subsurface interstitial O under the ferromagnetic Ni(111) surface, 2.1 oxygen atoms per nm², in the most stable of the sites lying 2.15 to 4.3 Å under the surface
functional: r2SCAN+rVV10 on rescaled rev-vdW-DF2 geometries
remark: the same calculation in rev-vdW-DF2 missed its lab check on pure metals
absorption energy (O taken from gaseous H2O minus H2, negative if exothermic): 2.89 eV
energy relative to O on the surface: 3.01 eV